Compound, Space group, Theory, Formation energy from the elements [eV atom⁻¹]
ordered Ta0.5Nb0.5P, Imm2, DFT-PBE, -0.98